Computed values

We ran optB88-vdW//rev-vdW-DF2 on the reaction cyclo[C(CH2CH3)CH2CH2CHCH]* → EtCpH* + H* on Si-terminated NiSi2(111) (EtCpH: 1-ethylcyclopentadiene) (remark: the same calculation in rev-vdW-DF2 missed its lab check; the barrier may be too low, as DFT didn't follow the whole path) and found that its activation energy (E_a) relative to the adsorbed reactant state is 1.20 eV.
We ran r2SCAN on r2SCAN+rVV10 geometries on an isolated slab with 5 metal-atom layers built from bulk P21/c HfO₂ in the (-111) orientation (with 2 adsorbed H₂O per face in a 44 Å² surface unit cell) (remark: not checked against measurements; sensitive to the arrangement of H) and found that its abs. face-to-face vacuum-level offset is 0.00 eV.
We ran hybrid DFT (HSE06) on wurtzite Al0.75Sc0.25N with Mg on 4.17% of the cation sites and Zr on 4.17% of the cation sites (stress-free, one quasi-random Al32Sc12Zr2Mg2N48 cell) (remark: the same calculation in r2SCAN+rVV10 missed its lab check) and found that its electromechanical coupling coefficient k_t² is 19.1 %.
When the aqueous cleavage of the B-N bond of B(OH)2-NHBH2 (a cluster model of boron nitride) by H3PO4 (3 further explicit waters, etchant at 1 mol/L, associative path) is calculated with B3LYP-D4/C-PCM (remark: this method missed its lab check), the increase in Gibbs energy at 25 °C across the pair of points setting the barrier in ωB97M-V is 82.1 kJ mol⁻¹.
When a free-standing Hf₀.₅Zr₀.₅O₂ slab (parent phase: antipolar orthorhombic Pbca, orientation: (201), cation layers: 8) (bare slab with cations ordered in alternating Hf and Zr planes, Miller indices for a 10.0 × 5.2 × 5.1 Å cell) is calculated with r2SCAN+rVV10 (remark: not checked against measurements; the k-mesh can miss a band edge), the E_vac − E_VBM averaged over both surfaces is 6.12 eV, the electron affinity averaged over both surfaces is 2.02 eV and the calculated VBM–CBM gap (counting any surface states) is 4.09 eV.
When the reaction [C5H7O2]* + RuO4 → [C5H7O2]O2RuO2* at a full inhibitor layer of acetylacetone (enol) (bound by Hacac → C5H7O2* + ½ H2; 3.4 per nm²) on TiN(100) (clean surface) (1.78 nm² surface unit cell, gas-phase pressure of 10 Pa) is calculated with transition-state theory on r2SCAN+rVV10 (remark: not checked against measurements; each molecule is taken to wait as the bound ion; its electronic state is in doubt; the adsorbed precursor is ionized, so this holds only at about one per cell; with estimated vibrations), the log10 of the prefactor of the reaction from the adsorbed state in s⁻¹ at 250 °C is 11.7 and the log10 of the first-order rate constant for reaction of the adsorbed species, in s⁻¹, at 250 °C is 1.6.
When the reaction Si-H + H2 → Si-H + H2 of one molecule with one Si-H bond in hydrogenated amorphous silicon nitride (a-SiN:H, 20 at.% H, Si₄₄N₆₂H₂₆ supercell) (at one 1.48 Å bond picked for a low transition state, with the attacked Si bonded to 1 H and 3 N, and the leaving H to 1 Si, in the product) is calculated with r2SCAN+rVV10 (remark: the glass is a bond-switching model), the distance from the molecule-derived attacking H to the attacked Si site is 1.48 Å.
When gaseous MoCp2F2⁻ (rearranged, anion of: bis(cyclopentadienyl)difluoromolybdenum) is calculated with ωB97M-V//ωB97X-D3(BJ), the multiplicity of the electronic ground state is 4.
We ran rev-vdW-DF2 on the reaction Al(CH3)Cl2* → Al(CH3)Cl* + Cl* on Cu(111) (remark: this method missed its lab check) and found that its activation energy (E_a) relative to the adsorbed reactant state is 0.27 eV and its TS energy vs. gas-phase reactant is -0.94 eV.
When Zr₂NiP₂ (P6₃/mmc) (geometry optimized at the r²SCAN level) is calculated with PBEsol + Boltzmann transport with a constant relaxation time (remark: the same calculation in r2SCAN missed its lab check on Hall coefficients for a constant mean free path), the weak-field ordinary Hall coefficient at 295 K with the magnetic field along the a axis is -26.1 ×10⁻¹⁰ m³/C, the ordinary part of the weak-field Hall coefficient at 295 K for H//c (R_H < 0 if electron-like) is -23.7 ×10⁻¹⁰ m³/C and the orientationally averaged weak-field ordinary Hall coefficient at 295 K is -25.3 ×10⁻¹⁰ m³/C.
We ran hybrid DFT (HSE06) on substitutional Ag on the Ga site (AgGa) in beta-Ga₂O₃ (C2/m) (Ga site surrounded by 6 O atoms averaging 2.00 Å away, m_tot(q = 0) = 2 μB, m_tot(q = -1) = 1 μB) and found that its (-/0) acceptor level above the valence band is 2.29 eV and its (-/0) acceptor level below the conduction band is 1.91 eV.
We ran LC-ωPBE-D3(BJ)/SMD//B3LYP-D4 on Si–Si cleavage in SiH₃-SiH₃ (Si cluster model, etching species: NH₃, solvent: water) (reactants plus 3 explicit H2O, etchant conc. 1 M, direct non-adduct route) (remark: this method missed its lab check; the change with temperature is unreliable) and found that its log10 of the Eyring rate constant per bond (s⁻¹) at 80 °C and 1 M etchant is -11.2.
We ran DFT (r2SCAN) on an Ta atom inserted into amorphous Ti₄₂C₁₇N₄₁ (geometry-optimized from the largest cavities, site average) (remark: a learned potential made the glass) and found that its q_Bader(Ta) at the lowest-barrier saddle point is 2.10 e, its V_Bader(Ta) at the lowest-barrier saddle point is 12.4 Å³, its magnetic moment of Ta at the saddle point of the lowest-barrier hop is 0.0 μB and its closest-atom distance from Ta at the transition state of the lowest-barrier diffusion hop is 1.98 Å.
We ran DFT (r2SCAN) on an In atom (with a share of the trapped electrons; neighbours O at 2.15, 2.16, 2.19 and 2.20 Å; nearest metal Ga at 2.92 Å; 4.7 Å from the defect) at an O vacancy holding one H (charge -1; as H on metal; the missing O was bonded to 2 Ga and 1 Zn; nearest metals Ga at 1.9 Å, Zn at 2.5 Å, Ga at 2.9 Å, Ga at 3.1 Å and In at 3.6 Å) in amorphous InGaZnO4 (remark: such values missed their lab check, which had only other elements; a learned potential made the glass; metals trap two of the electrons, and in HSE06 such forms are almost never as stable as charge +1; includes a lasting rearrangement of the glass) and found that its C_Q(¹¹⁵In) is 176 MHz and its EFG asymmetry parameter η is 0.33.
We ran transition-state theory on optB88-vdW//r2SCAN+rVV10 on the reaction O-H* + HfCl4 → O-HfCl3* + HCl at a full inhibitor layer of pivalic acid (bound by tBuCOOH + OH* → C5H9O2* + H2O; 2.8 per nm²) on amorphous SiO2 with 4.1 OH per nm² (1.45 nm² cell, gas at 10 Pa) (remark: not checked against measurements; one patch of a glass that a learned potential made; the slab has a lower form; with estimated vibrations) and found that its log10(net TOF / s⁻¹) at 150 °C, without competing reactions is 4.2, its log10(net TOF / s⁻¹) at 250 °C, without competing reactions is 4.1 and its log10(net TOF / s⁻¹) at 350 °C, without competing reactions is 3.8.
When adsorbed CH₃C(CH₂)CH₂ on Ru(0001) is calculated with r2SCAN+rVV10//rev-vdW-DF2 (remark: the same calculation in rev-vdW-DF2 missed its lab check), the formation energy referenced to gas-phase CH₄ and H₂ is 2.08 eV.
When the reaction Mo(CO)5* + H2 → Mo(CO)4(H2)* + CO on Cu2O(100) with 5.6 bridging OH per nm² (a model of copper's native oxide), carrying the product of Mo(CO)6 → Mo(CO)5* + CO (1.43 nm² surface unit cell) is calculated with HSE06-D3(BJ)//r2SCAN+rVV10 (remark: not checked against measurements), the ΔE_rxn (separated reactants → adsorbed products) is 0.98 eV, the overall reaction energy, separated reactants to separated products is 1.09 eV and the reaction energy for desorption of the gaseous product is 0.10 eV.
When S ingress at the Si-terminated (112) face of MoSi₂ (tetragonal) (S areal density 1.2 nm⁻², initial state: most stable surface site, final state: most stable subsurface site no deeper than 2.15 Å) is calculated with r2SCAN+rVV10 on rescaled rev-vdW-DF2 geometries (remark: not checked against measurements; the saddle leads to a state with a displaced host atom), the overall energy barrier without zero-point correction is 5.81 eV.
We ran DFT (PBEsol) on the S interstitial (Sᵢ) in zinc-blende SiGe (ordered phase of the alloy, lowest-energy point on the hopping path) (remark: a rival form or path lies close; not checked against measurements) and found that its V_rel (q = 0) is 19.6 Å³.
When an O vacancy near the interface between amorphous SiO₂ and monolayer MoS₂, SiO₂ on top (2.5 Å into the amorphous SiO2 from interface 1, total charge 0, reaction: Si-Si + HF → Si-F + H-Si) is calculated with RPBE (remark: one path at one site in one model; not checked against measurements), the ΔE_IS vs. neutral site + HF(g) is -0.04 eV, the E_TS − E(site⁰) − E(HF, gas) is 0.97 eV and the E_FS relative to neutral site + HF(g) is -2.42 eV.
We ran ωB97X-D3(BJ) on gaseous ZrF(NMe2) (name: (dimethylamido)fluorozirconium) (remark: a ground state's spin is unsure) and found that its Zr–F separation is 1.932 Å, its Zr–N separation is 2.016 Å and its ∠F–Zr–N is 130 °.
When the reaction C3H8(g) → CH(CH3)2* + H* (dissociative adsorption; CH(CH3)2 goes to the Si atom and H to the C atom) at an atom of a step's edge and the lower terrace's nearest (bare C and bare Si) on otherwise H-covered 4H-SiC(0001) with bilayer steps (2.62 nm² cell) is calculated with r2SCAN+rVV10 (remark: this method missed its lab check on barriers), the forward reaction barrier from the adsorbed state is 0.66 eV, the transition-state energy relative to the separated reactants is 0.34 eV, the reverse reaction barrier is 2.61 eV and the overall energy barrier (largest rise from any state to a later one) is 0.66 eV.
When tetrakis(dimethylamido)molybdenum adsorbed on a full inhibitor layer of aniline (bound by aniline + OH* → C6H6N* + H2O; 4.5 per nm²) on non-crystalline Al₂O₃ with 7.2 surface OH groups per square nanometer (1.11 nm² surface unit cell, gas-phase pressure of 10 Pa) is calculated with transition-state theory on r2SCAN+rVV10 (remark: not checked against measurements; one patch of a glass that a learned potential made; the slab has a lower form; with estimated vibrations), the log10 θ_mol,eq (fractional, non-reactive) at 250 °C is -9.2.
When V segregant at the coincidence interface between Cu(111) and β-Si₃N₄(0001) (substitutional at the most loosely packed Cu site, 0.50 nm² per solute, 9:1 supercell matching, rotation 0°, in-plane strain in Si₃N₄ of -0.3% and -0.3%) is calculated with DFT (r2SCAN) (remark: not checked against measurements; an idealized interface, with no sites tried inside the Si3N4; the solute relaxes over 1 Å off that site), the solute segregation energy, referenced to a substitutional site in bulk Cu (negative values favour segregation) is -0.15 eV.